{"compound": "Fe3B", "space_group": "I-42m", "system": "-1.2% biaxial strain in the (100) plane", "method": "PET-OMat-S (machine-learned potential)", "volume [Å³ per atom]": 9}
{"compound": "Co2RhNi2Al5", "space_group": "P4mm", "method": "mBEEF", "remark": "doubtful", "volume [Å³ per atom]": 12}
{"compound": "Ge3Te4", "space_group": "R-3m", "system": "at a pressure of 2 GPa", "method": "rev-vdW-DF2", "remark": "doubtful", "density of states within about 0.2 eV of the Fermi level [states/eV per atom]": 0.536}
{"compound": "Ca3LuNP2", "space_group": "Immm", "method": "r²SCAN", "formation energy [eV per atom]": -1.4}
{"compound": "SnZnSSe", "space_group": "P3m1", "system": "+1% equibiaxial strain in (0001)", "method": "LAK", "calculated smallest direct gap [eV]": 1.520}
{"compound": "Cd3STe2", "space_group": "P3m1", "method": "M06-SX", "calculated smallest direct gap [eV]": 1.012}
{"compound": "ZrMo2Si3C6", "space_group": "P3m1", "method": "PET-OMat-S (machine-learned potential)", "remark": "without LO-TO splitting", "highest zone-center phonon frequency [cm⁻¹]": 795}
{"compound": "Sr2Bi2O2Se3", "space_group": "C2/m", "system": "-1.5% biaxial strain in the (001) plane", "method": "MACE-MPA-0 (machine-learned potential)", "energy relative to the unstrained cell [meV/atom]": 3.333, "mean in-plane stress, positive in tension [GPa]": -1.425}
{"compound": "UCu2", "space_group": "Cmcm", "method": "HSE", "calculated band gap [eV]": 0.0}
{"compound": "AlB2N2P", "space_group": "P3m1", "method": "HSE", "onset of strong absorption (10 per μm) [eV]": 4.260, "reflectance at 589 nm [%]": 18.26, "refractive index at 589 nm": 2.493, "extinction coefficient at 589 nm": 0.000, "refractive index at 193 nm": 2.866, "extinction coefficient at 193 nm": 0.641}
{"compound": "HfSiGe2O8", "space_group": "C2/m", "method": "r²SCAN", "hole mass (harmonic mean over directions) [m_e]": 1.570, "shear modulus (Hill average) [GPa]": 145.1, "Young's modulus (Hill average) [GPa]": 366.1, "Poisson's ratio (Hill average)": 0.261, "longitudinal speed of sound in a polycrystal [km/s]": 8.075}
{"compound": "CO2", "space_group": "Pnma", "system": "at a pressure of 2 GPa", "method": "r2SCAN+D3(BJ)", "hole mass (harmonic mean over directions) [m_e]": 3.231}